compound  symmetry  functional  result
lithium cobalt chromium oxide Li$_{3}$CoCr$_{3}$O$_{8}$  No. 166  r2SCAN+U shifted to the HSE06 gap  calculated absorption onset relative to the band gap 0.04 eV; direct absorption edge (α = 10 μm⁻¹) 2.73 eV; direct absorption coefficient at 589 nm 0.00 per μm; theoretical maximum power conversion efficiency of a 0.5 μm thick solar cell from direct absorption 15.1 %
rubidium potassium scandium bromide Rb$_{2}$KScBr$_{6}$  No. 12  HSE06  calculated minimum direct energy gap 4.77 eV; calculated band gap including spin-orbit coupling 4.72 eV
bismuth cobalt palladium oxide BiCoPdO$_{6}$  No. 163  r2SCAN+U  solar absorptance of an opaque sample 67 %; light transmittance τ$_{v}$ of a 10 nm layer 61 %; width of the hyperbolic region 0.00 eV; average interband ε₂ between 800 and 2500 nm 10
NH$_{8}$LiP$_{2}$O$_{8}$  No. 14  HSE06  calculated minimum direct energy gap 7.60 eV; calculated band gap including spin-orbit coupling 7.55 eV
calcium platinum fluoride CaPtF$_{6}$  No. 148  r2SCAN  energy separation ΔE to the next valence band 0.00 eV
Tl3NpSe3  P21/m  HSE06  calculated minimum direct energy gap 1.18 eV
silver zirconium nitride AgZr$_{6}$N$_{4}$  No. 63  r2SCAN  average atomic basin volume of silver from Bader analysis 26.2 Å^3; average atomic basin volume of zirconium from Bader analysis 13.7 Å^3; average atomic basin volume of nitrogen from Bader analysis 13.0 Å^3
Y$_{3}$RuPd$_{2}$ intermetallic  No. 123  r2SCAN  shear modulus G 40.5 GPa; E-modulus 107 GPa; Poisson ratio 0.33; mass per unit volume 7.75 g cm⁻³; incompressibility K 102 GPa; universal anisotropy index A^U 0.26
SrMgCdBr6  P-31c  r2SCAN+rVV10  minimum magnesium–bromine bond distance d$_{min}$ 2.67 Å; minimum cadmium–bromine bond distance d$_{min}$ 2.77 Å; minimum strontium–bromine bond distance d$_{min}$ 3.05 Å
Sn$_{3}$Rh$_{2}$NiScLa$_{2}$  No. 38  r2SCAN  g(E$_{F}$) 0.58 per eV per atom
Ni2PtGe  I4/mcm  r2SCAN  shear modulus G 71.3 GPa; E-modulus 192 GPa; Poisson ratio 0.35; mass per unit volume 12.7 g cm⁻³; incompressibility K 208 GPa; universal anisotropy index A^U 0.61
yttrium gallium nitride Y$_{3}$GaN$_{2}$  No. 194  r2SCAN  elastic stiffness C11 217 GPa; elastic stiffness C12 67.1 GPa; elastic stiffness C13 60.7 GPa; elastic stiffness C33 207 GPa; elastic stiffness C44 73.3 GPa
WMoPt2  Pmm2  r2SCAN  elastic stiffness C44 149 GPa; elastic stiffness C55 132 GPa; elastic stiffness C66 122 GPa
monoclinic Ba3Th2PuN6  C2/m, No. 12  r2SCAN  Pu magnetic moment 3.73 μ_B
RbGe$_{2}$Br$_{5}$  No. 63  r2SCAN+rVV10  hole effective mass along a 0.21 m0; effective hole mass along the crystallographic c axis 1.3 m0; hole effective mass along b 6.3 m0
SnFr$_{2}$Po$_{3}$  No. 12  r2SCAN+rVV10  ΔE$_{hull}$ 28 meV per atom; mass per unit volume 6.70 g cm⁻³; formation energy with SOC -0.640 eV/atom
Sr4InP  C2/c  r2SCAN  elastic stiffness C44 10.5 GPa; elastic stiffness C55 16.8 GPa; elastic stiffness C66 8.7 GPa; elastic stiffness C15 9.9 GPa; elastic stiffness C25 1.0 GPa; elastic stiffness C35 0.1 GPa
rubidium calcium iridium oxide Rb$_{2}$CaIrO$_{6}$  No. 225  r2SCAN  formation energy -1.6 eV/atom
Ag$_{2}$Au intermetallic  No. 63  r2SCAN  formation energy -0.1 eV/atom
barium yttrium scandium selenide Ba$_{3}$Y$_{3}$ScSe$_{8}$  No. 166  r2SCAN+rVV10  unscreened Drude plasma energy 2.93 eV; minimum unscreened plasma energy over polarizations 2.83 eV; lowest plasmon frequency 1.32 eV; transparency bandwidth above the plasmon resonance 1.72 eV; solar absorptance of an opaque sample 71 %; light transmittance τ$_{v}$ of a 10 nm layer 90 %
calcium indium nitride Ca$_{2}$InN  No. 166  r2SCAN  Ca 3d projected DOS at the Fermi level (states/eV per Ca atom) 0.11; In 5s projected DOS at the Fermi level (states/eV per In atom) 0.064; In 5p projected DOS at the Fermi level (states/eV per In atom) 0.69; N 2p projected DOS at the Fermi level (states/eV per N atom) 0.076
nickel rhenium fluoride NiReF$_{6}$  No. 2  r2SCAN+U+rVV10 shifted to the HSE06 gap  direct absorption edge (α = 1 μm⁻¹) 4.24 eV; calculated absorption onset relative to the band gap 0.36 eV; direct absorption edge (α = 10 μm⁻¹) 4.56 eV; direct absorption coefficient at 589 nm 0.00 per μm; theoretical maximum power conversion efficiency of a 0.5 μm thick solar cell from direct absorption 0.0 %
Ti$_{2}$V$_{3}$Cr intermetallic  No. 166  r2SCAN  unscreened Drude plasma energy 3.27 eV; minimum unscreened plasma energy over polarizations 3.20 eV; lowest plasmon frequency 10.17 eV; LSPR quality factor −ε′/ε″ (λ = 633 nm) 0.04; solar absorptance of an opaque sample 38 %; light transmittance τ$_{v}$ of a 10 nm layer 14 %
Gd5Co2O12  P1  r2SCAN+U  electron occupation of the 2p subshell per oxygen atom 4.8; mean energy of the filled oxygen 2p states measured from the valence band edge -2.19 eV
alpha-Pu$_{2}$O$_{3}$  -  r2SCAN  electron density-of-states effective mass 2.1 m0; effective density of states at the conduction band edge at room temperature 7.5e+19 per cm³; separation between the lowest conduction band and the next one of the same spin 0.05 eV; ΔE from CBM to opposite-spin CBM 0.15 eV; hole effective mass 39 m0; DOS effective mass m*$_{DOS}$ (holes) 16 m0
thallium uranium titanium telluride TlUTiTe$_{5}$  No. 51  r2SCAN+rVV10  g(E$_{F}$) 0.28 per eV per atom
Cs2Be3S4  Ibam  r2SCAN  electron band mass 0.49 m0
CaSiN$_{2}$  No. 122  r2SCAN  formation energy -1.4 eV/atom
Pd$_{4}$La$_{2}$GeSb$_{3}$  No. 115  r2SCAN  mass per unit volume 8.59 g cm⁻³
Ti2Ni9Pt  P4/mmm  r2SCAN  net magnetization 0.1 μB per atom
AgCsH$_{2}$I$_{4}$  No. 23  r2SCAN+rVV10  minimum hydrogen–iodine bond distance d$_{min}$ 1.92 Å; minimum silver–iodine bond distance d$_{min}$ 2.85 Å; minimum cesium–iodine bond distance d$_{min}$ 3.85 Å
K2Ag2HfS4  C222  r2SCAN+rVV10  ΔE$_{hull}$ 44 meV per atom; cohesive energy (E$_{coh}$) 4.18 eV/atom; mass per unit volume 4.31 g cm⁻³; formation energy with SOC -1.160 eV/atom